| Compound | Space group | System | Theory | Remark | Result |
|---|---|---|---|---|---|
| GaVHf | #129 | - | HSE06 | - | theoretical band gap 0.00 eV |
| Ba2NCl | #166 | - | r²SCAN | - | formation energy -1.60 eV/atom |
| SnTi2PbSrO8 | #8 | - | PBEsol | - | shear modulus (Hill average) 30.91 GPa; Young's modulus (Hill average) 84.92 GPa; Poisson's ratio (Hill average) 0.374; longitudinal speed of sound in a polycrystal 5.131 km/s; transverse speed of sound in a polycrystal 2.303 km/s |
| Bi2SrO6 | #162 | at 12 GPa | PBEsol | - | static dielectric constant 13.0 |
| Zn5MgGeO8 | #71 | - | r²SCAN | - | mean electronic relative permittivity 3.988; long-wavelength refractive index (mean over directions) 1.997 |
| NiPt2Co | #10 | - | SevenNet-l3i5 (machine-learned potential) | - | formation energy -0.04 eV/atom |
| OsNb2 | #164 | - | r²SCAN | - | volume 16.5 Å³/atom |
| lanthanum orthoantimonate | #88 | - | PBEsol | without LO-TO splitting | highest zone-center phonon 708 cm-1 |
| ordered Mg0.5Hg0.5S | #115 | at 1 GPa | PBE0@PBE | - | theoretical smallest direct gap 2.864 eV |
| PbCdGePAs | #1 | - | r2SCAN+SOC | - | density of states within about 0.4 eV of the Fermi level 0.105 states/eV per atom |
| Al2MgSe4 | #111 | - | r2SCAN+D3(BJ) | - | volume 24.7 Å³/atom |
| B2NAs | Pmn21 | on the lattice of B2NP | r²SCAN | - | mean distance to the nearest neighbour 1.658 Å; mean distance from the As site to its 4 nearest neighbours 1.937 Å |
| Sc2N | #186 | - | PBEsol | - | resistivity times mean free path, ρλ (in the basal plane) 12.79 10⁻¹⁶ Ω m²; resistivity times mean free path, ρλ (along c) 23.41 10⁻¹⁶ Ω m²; Poisson's ratio (Hill average) 0.276; longitudinal speed of sound in a polycrystal 6.968 km/s; transverse speed of sound in a polycrystal 3.876 km/s; elastic Debye temperature 513.7 K |
| PbNi4Sc | #65 | - | BEEF-vdW | - | formation energy -0.10 eV/atom |
| Mn2SrCl6 | #162 | - | BEEF-vdW | - | volume 27.0 Å³/atom |
| chalcopyrite zinc tin nitride | - | at 5 GPa | r²SCAN | - | volume 13.1 Å³/atom |